Simulation summary

* LiCl (100) on SrSiO3 (11-1): r²SCAN+rVV10 work of separation 0.527 J/m², shortest distance across 1.80 Å, interface dipole 0.165 eV
* Pmc21 AlInN2(100) [wurtzite (11-20)] on P21/c La2Si2O7(001): r²SCAN+rVV10 work of separation 1.98 J/m², shortest distance across 1.72 Å, interface dipole 1.12 eV
* RuAl (110) on ferroelectric orthorhombic ZrO2 (110): r²SCAN+rVV10 (remark: this method failed a lab check: work of separation) work of separation 1.95 J/m²
* CrB (010) on cubic TaN (100): r²SCAN+rVV10 work of separation 3.72 J/m², shortest distance across 2.16 Å, contact potential 1.93 eV
* InPO4 (011) on Ag2ZnSnS4 (001): r²SCAN+rVV10 work of separation 0.512 J/m², shortest distance across 2.13 Å, interface dipole 0.501 eV
* VIr3 (111) on BaAgSb (0001): r²SCAN+rVV10 (remark: this method failed a lab check: work of separation) work of separation 0.989 J/m²
* CuAu (101)/C-terminated W2C (110): r²SCAN+rVV10 work of separation 2.48 J/m², work of adhesion (at most twice the metal's surface energy) 2.48 J/m², contact angle 40.4 degrees, spacing 1.85 Å
* Sn (101) on YMg (100), lattice match 4: r²SCAN+rVV10 work of separation 2.43 J/m², shortest distance across 2.96 Å, contact potential 1.24 eV
* Cu3Al (100) on α-W (110): r²SCAN+rVV10 work of separation 4.19 J/m², shortest distance across 2.49 Å, contact potential -0.103 eV
* Pt (111) on Pd (111): r²SCAN+rVV10 work of separation 4.04 J/m², shortest distance across 2.75 Å, contact potential 0.548 eV
* Pm-3m Na3OCl(110) on Pnma GeSe(100), fit 2: r²SCAN+rVV10 work of separation 0.342 J/m², shortest distance across 2.97 Å, interface dipole -0.883 eV
* Ta (110) on BaAu2O4 (110), lattice match 3: r²SCAN+rVV10 (remark: this method failed a lab check: work of separation) work of separation 6.09 J/m²
* ZrSe3 (001) on AlSb (110): r²SCAN+rVV10 work of separation 0.316 J/m², shortest distance across 2.35 Å, interface dipole 0.277 eV
* HfSi2 (010) on V (100), lattice match 4: r²SCAN+rVV10 work of separation 4.62 J/m², shortest distance across 2.34 Å, contact potential 1.55 eV
* cubic TaN (100) on TaMoN (001), lattice match 2: r²SCAN+rVV10 work of separation 1.75 J/m², shortest distance across 2.04 Å, contact potential 0.444 eV
* Ca (111)/CaF2 (111): r²SCAN+rVV10 (remark: this method failed a lab check: a work of adhesion's change between two substrates) work of separation 0.620 J/m², work of adhesion (at most twice the metal's surface energy) 0.623 J/m², contact angle 83.8 degrees